Calculated properties

rhodium replacing one titanium atom 2.8 Å below the C54 TiSi₂(131) surface terminated by silicon and titanium, axis convention a < b < c
functional: rev-vdW-DF2
height of the rhodium atom over the uppermost atoms of the pristine surface: -3.00 angstrom
deviation of the rhodium atom from the regular lattice position: 0.19 angstrom
nearest-neighbor Rh–Si distance: 2.49 angstrom
q_Bader(Rh): -0.80 e
maximum host-atom displacement Δr_max: 0.37 angstrom

ZrSi₂ (zirconium disilicide) (Cmcm), Li diffusing by the vacancy mechanism, Si-site substitution with a V_Si partner, c < a < b setting
functional: r²SCAN
Q_Bader(Li), lowest-energy state: 0.83 e
magnetic moment of the lithium atom in the minimum-energy configuration: 0 μB
defect relaxation volume in the ground state: -3.1 Å^3
nearest lithium-silicon separation in the lowest-energy state: 2.60 angstrom
nearest lithium-zirconium separation in the lowest-energy state: 2.90 angstrom

a single Pt adatom on Pt(111) with a quarter monolayer of N
functional: transition-state theory on RPBE with r2SCAN+rVV10's prefactor
remark: not checked against measurements; the added element's arrangement is assumed
surface-diffusion hop rate per path, lowest-barrier direction, 25 °C: 6.2e+07 s⁻¹
surface-diffusion hop rate per path, lowest-barrier direction, 100 °C: 5.5e+08 s⁻¹
surface-diffusion hop rate per path, lowest-barrier direction, 250 °C: 6.6e+09 s⁻¹
surface-diffusion hop rate per path, lowest-barrier direction, 400 °C: 2.6e+10 s⁻¹

wurtzite aluminum nitride (P6₃mc), Zr–C complex (Zr_Al–C_N), energetically preferred configuration in each charge state
functional: HSE06
remark: not checked against measurements
defect level E(+1/0) − Ev, hydrostatic strain with ΔV/V₀ = -1.5%: 1.129 eV
defect level E(+1/0) − Ev, hydrostatic strain with ΔV/V₀ = +1.5%: 1.115 eV
ε(+1/0) − E_VBM at -2% biaxial (001) strain: 1.278 eV
ε(+1/0) − E_VBM at +2% biaxial (001) strain: 0.991 eV
(+1/0) charge transition level above the VBM at -1% strain under uniaxial stress along [100], most favorable defect orientation: 1.152 eV
(+1/0) charge transition level above the VBM at +1% strain under uniaxial stress along [100], most favorable defect orientation: 1.095 eV

Si,Sn:HfO₂, orthorhombic Pbcn, 3.12% Si + 3.12% Sn on cation sites, 0 GPa, Hf₃₀SiSnO₆₄ quasirandom supercell, single configuration
functional: LDA
remark: not checked against measurements
energy difference from the polar Pca2_1 phase, E − E(Pca2_1): 83.6 meV per formula unit

monoclinic ZrO2 (P21/c), Cl on O's site next to Si on Zr's site, in its lowest form at each charge
functional: DD-r2SCAN
remark: not checked against measurements
lowest diagonal component of the elastic dipole tensor in its principal axes, for charge state -1 and a Fermi level at the valence band edge (positive if it swells the crystal): 2.1 eV
P2 (principal elastic dipole components ordered P1 ≤ P2 ≤ P3, positive = expansive), q = -1, EF = E_VBM: 6.5 eV
highest elastic dipole principal value for the defect with charge -1, Fermi level at the top of the valence band (expansion positive): 12.3 eV

the gas-phase ion-pair formation e⁻ + SnH2(NMe2)2 → SnH2(NMe2)⁻ + NMe2⁺ (rearranged) + e⁻
functional: PBE0-D3(BJ)//ωB97X-D3(BJ)
remark: not checked against measurements
thermochemical reaction threshold ΔE(0 K): 6.40 eV

SiH₃F(a) → SiH₃(a) + F(a) on CoSi₂(110)-Co/Si
functional: harmonic transition-state theory on rev-vdW-DF2
remark: this method missed its lab check on barriers; it probably has a faster way to split; only an estimate, as no saddle converged; a reactant or product has no intact minimum
lg(k_rev/s⁻¹) at 300 °C, site-normalised, unit coverages: 5.7

clean (101̄0) facet of wurtzite-structure ZnO, ligand transfer O* + GeF4 → O-GeF3* + F*, which hands F to a top Zn atom (originally bonded to 3 O), surface unit cell of 1.34 nm²
functional: HSE06-D3(BJ)//r2SCAN+rVV10
remark: not checked against measurements
E_ads before reaction (negative = bound): -2.52 eV
reaction energy referenced to the separated reactants: -2.07 eV

β-Si3N4(0001) with 6.0 Cl and 6.0 NH per nm², etch step (*N)2(*NH)SiCl + HF(g) + HF(g) → (*N)(*NH)SiClF + *NH + HF(g) (HF breaking the Si-N back bond (to *N), with a second HF as the proton's relay), 1.50 nm² cell
functional: r2SCAN+rVV10
remark: one edge is a state of the slab's back
E_HOMO − E_vac of the slab before reaction: -6.42 eV
slab LUMO energy vs. vacuum before the reaction step: -1.85 eV
highest occupied orbital energy ε_HOMO of the slab relative to E_vac (post-step, any volatile product removed): -6.52 eV
E_LUMO of the reacted slab (E_vac = 0, any gas product removed): -1.93 eV

amorphous InGaZnO4 of low density (4.75 g/cm³), O atom (neighbours In at 2.09 Å (which has 5 O), In at 2.12 Å (5 O), In at 2.15 Å (4 O); 2.46 Å from the defect) at an O vacancy (charge 0; the missing O was bonded to 3 In; nearest metals In at 1.7 Å, In at 1.9 Å, In at 2.0 Å, Zn at 3.1 Å and Zn at 3.4 Å), 1 eV broadening, energy scale calibrated to ZnO's measured peak
functional: r2SCAN with half a core hole
remark: such values missed their lab check; a learned potential made the glass
O K-edge onset energy (σ = 0.25 Mb): 530.16 eV
normalized first moment of the O K-edge XAS spectrum over 528–548 eV: 538.07 eV
1st peak energy in O K-XANES (of 4 peaks): 532.0 eV
O K-edge absorption peak energy (2nd of 4 peaks): 534.6 eV
O K-edge absorption peak energy (3rd of 4 peaks): 538.8 eV
4th peak energy in O K-XANES (of 4 peaks): 541.0 eV

an extra Y atom in amorphous sp²-bonded BN, charge +1, Fermi level at mid-gap, mean over cells' lowest sites
functional: DD-PBE0 on r2SCAN geometries
remark: not checked against measurements; the glass is a bond-switching model; the glass settled further in some cells
E_sol vs. isolated Y atom: -6.26 eV

zinc blende gallium arsenide, vacancy–Be complex (V_As–Be_Ga), charge +2, atom: Be with 3 As at 2.21 Å, part of the defect
functional: HSE06 ΔSCF on r2SCAN geometries
remark: such values missed their lab check, which had only other elements; one k-point can split like atoms by about 0.3 eV
ΔEB(Be 1s) relative to Be_Ga (q = -1): 1.18 eV

Si diffusion along the coincidence interface of Ru(0001) with Si-terminated 3C-SiC(111), matched at 4:3 surface cells, rotated by 30°, SiC strained by 1.4% and 1.4%
functional: RPBE
remark: the same calculation in r2SCAN missed its lab check; an idealized interface
Em(Si_Ru–V_Ru) along [21̄1̄0]: 1.15 eV
Em(Si_Ru–V_Ru) along [011̄0]: 1.15 eV
Si interstitial/interstitialcy migration energy, [21̄1̄0] direction: 1.26 eV
Si interstitial/interstitialcy migration energy, [011̄0] direction: 1.26 eV

amorphous indium zinc oxide with an atomic In:Zn ratio of 2:1, O atom (bonded to 3 In and 1 Zn; 3.60 Å from the defect) at interstitial H (charge +1; as a hydroxyl; nearest metals Zn at 2.5 Å, In at 2.6 Å, In at 2.7 Å, In at 3.1 Å and Zn at 3.1 Å)
functional: HSE06 on r2SCAN geometries
remark: such values missed their lab check; a learned potential made the glass; includes a lasting rearrangement of the glass
¹⁷O quadrupolar coupling constant C_Q: 2.56 MHz

amorphous In-Ga-Zn oxide (In:Ga:Zn = 1:4:1), O atom (bonded to 3 Ga; 2.37 Å from the defect) at an O vacancy holding two H (charge 0; as two H on metals; the missing O was bonded to 2 Ga and 1 Zn; nearest metals Ga at 1.8 Å, Ga at 2.4 Å, Zn at 2.6 Å, Ga at 3.0 Å and Ga at 3.6 Å)
functional: HSE06 on r2SCAN geometries
remark: such values missed their lab check; a learned potential made the glass; includes a lasting rearrangement of the glass
¹⁷O quadrupolar coupling constant C_Q: 6.78 MHz

interstitial O near the interface of orthorhombic HfO2(100) on amorphous SiO2, 0.1 Å into the orthorhombic HfO2 from interface 1, bonded to 1 Hf + 1 O at charge +1, bonded to 1 Hf + 1 Si at charge -2
functional: HSE06
remark: one site in one model; shallow levels aren't counted
favored charge state at EF = EV of orthorhombic HfO₂: 1 e
stable charge q for EF at the CBM of orthorhombic HfO₂: -2 e

amorphous In-Ga-Zn oxide (In:Ga:Zn = 3:1:1), O atom (bonded to 2 In and 1 Ga; 2.44 Å from the defect) at interstitial H (charge +1; as a hydroxyl; nearest metals Zn at 2.4 Å, In at 2.6 Å, In at 2.7 Å, In at 2.8 Å and In at 3.4 Å)
functional: r²SCAN
remark: such values missed their lab check; a learned potential made the glass
¹⁷O quadrupolar coupling constant C_Q: 5.41 MHz
quadrupolar asymmetry parameter ηQ: 0.73

germanium-I, P–P complex (P_Ge–P_Ge), spin state with total moment 1 μB for defect charge +1 and 0 μB for defect charge 0
functional: r²SCAN
remark: the pair isn't bound at some charges; such energies were too low in their lab check
vertical emission energy for radiative electron capture at charge state +1: 0.13 eV
vertical photoionization energy for electron emission from charge state 0: 0.37 eV
Eem for hole capture at q = 0 (vertical, if radiative): 0.08 eV
Franck-Condon photoionization energy for hole release from charge +1: 0.32 eV

dissociation of adsorbed Al(CH₃)₂Cl into adsorbed Al(CH₃)Cl and CH₃ on the Al/Sc-terminated Al₃Sc(111) surface already bearing 8.6 CH₃ per nm², 1.16 nm² surface supercell
functional: harmonic transition-state theory on optB88-vdW//rev-vdW-DF2
remark: the same calculation in rev-vdW-DF2 missed its lab check on clean surfaces' barriers; may be too fast, as any rise to the separated fragments isn't counted
log10(k1/s⁻¹), forward step, T = 200 °C: -13.3
log10(k1/s⁻¹), forward step, T = 300 °C: -9.0
log10(k1/s⁻¹), forward step, T = 400 °C: -6.1
log10 of the reactive uptake coefficient at 300 °C, excluding site blocking by the layer: -19.7

extra Ir atom in OSG (SiCOH) with a methyl group on every Si, cell average, taking the minimum-energy configuration from each cell
functional: PBEsol on r2SCAN geometries
remark: not checked against measurements; the glass is a bond-switching model
(+1/0) defect level above the top of the valence band: 2.31 eV
(0/-1) defect level above the top of the valence band: 3.21 eV

hydrogen interstitial (H_i) in amorphous In-Y oxide with In:Y = 5:1, averaged across sites
functional: DD-PBE0
remark: a learned potential made the glass; not checked against measurements; some of its traps are shallow in r2SCAN, and may ionise in a larger cell
energy of a hydroxyl with two nearby trapped electrons relative to the hydride in charge state -1: -0.43 eV

In₂O₃ with an amorphous structure, O atom (neighbours In at 2.00 Å (which has 5 O), In at 2.08 Å (6 O), In at 2.11 Å (5 O)), pristine structure from quench run 7, 1 eV line broadening, absolute energy scale set by the measured peak of ZnO
functional: r2SCAN with half a core hole
remark: such values missed their lab check; a learned potential made the glass
O K-edge onset energy (σ = 0.25 Mb): 531.39 eV
normalized first moment of the O K-edge XAS spectrum over 528–548 eV: 538.66 eV
1st peak energy in O K-XANES (of 3 peaks): 532.9 eV
O K-edge absorption peak energy (2nd of 3 peaks): 536.6 eV
O K-edge absorption peak energy (3rd of 3 peaks): 541.3 eV

Al_Si defect near the polar-face SiO₂/4H-SiC interface, 3.2 Å into 4H-SiC from interface 1 (Si face, (0001), 4H-SiC/SiO₂), site bonded to 4 C
functional: HSE06
remark: one site in one model; shallow levels aren't counted; a charge may be bound only by the small cell
equilibrium defect charge at EF − EV = 0, referenced to the 4H-SiC valence band: 0.00 e
q at EF = E_CBM (4H-SiC): -1 e

wurtzite gallium nitride, K substituting for Ga (K_Ga), charge -1, spin 1/2, about Cs symmetry, nucleus: Ga with 4 N at 1.94 to 1.95 Å, 3.27 Å from the atom with the most spin
functional: HSE06
⁶⁹Ga quadrupole coupling constant: 3.56 MHz
electric field gradient asymmetry parameter: 0.68
net spin within the atom's Voronoi cell: -0.002 electrons
atomic p spin population ρp (PAW sphere): -0.001 electrons

the reactant complex of the gas-phase abstraction Si(CH3)4 + O → Si(CH2)(CH3)3 + OH, triplet
functional: r2SCAN-D4//ωB97X-D3(BJ)
remark: not checked against measurements
H_rel (298 K, separated reactants as zero): -2.6 kJ mol⁻¹

Si0.5Ge0.5(100), with OH on each dimer's Si and H on its Ge, on alternate sides of the row, etch step (*GeH)(*Si)2Si(OH) + H2O(g) + H2O(g) → (*Si)2Si(OH)2 + *GeH2 + H2O(g) (H2O breaking the Si-Ge dimer bond, with a second H2O as the proton's relay), at the Si that starts bonded to O at 1.66, Si at 2.35, Si at 2.36 and Ge at 2.47 Å, whose 2.47 Å bond breaks, 1.22 nm² cell
functional: HSE06-D3(BJ)//r2SCAN+rVV10
remark: its k-points omit Γ, so the gap may be too wide; one random arrangement of the alloy
E_LUMO of the reacted slab (E_vac = 0, any gas product removed): -3.12 eV

ZnO (wurtzite), Cd content 8.33% of cation sites, (0001) film, +3% biaxial strain, one Zn₄₄Cd₄O₄₈ SQS
functional: r2SCAN+rVV10
average volume per cation: 24.57 Å^3
c/a: 1.504
mean wurtzite internal parameter u: 0.3990
average in-plane stress (positive = tensile, negative = compressive): 5.6 GPa

amorphous GeSe, reaction Ge-Ge + HF → Ge-F + H-Ge of one molecule with one Ge-Ge bond, mean over 3 typical bonds
functional: rev-vdW-DF2 on r2SCAN+rVV10 geometries
remark: barely checked against measurements; a learned potential made the glass; probably about 0.2 eV too low, to judge by coupled cluster on molecules; many such bonds gave no path
ETS (vs. free gas + empty glass): 1.38 eV
transition-state energy above the molecule's lowest state beside the bond: 1.47 eV

gaseous MgCl(NH2), name: amidochloromagnesium
functional: binary-encounter-Bethe (BEB) theory on G0W0 levels//ωB97X-D3(BJ)
remark: this method missed its lab check
total electron ionization (EI) cross-section maximum: 9.25 Å²

a 4-atom Re cluster on Al(111), lowest form found, including any reaction with the surface
functional: RPBE
remark: the same calculation in r2SCAN+rVV10 missed its lab check; includes a reaction with the surface; rests on an intact structure that is metastable against reacting with the surface
E_detach (one atom to an isolated adatom): 6.27 eV

BN (P63mc), wurtzite structure
functional: RPBE
unit cell dimension a: 2.568 angstrom
unit-cell parameter c: 4.245 angstrom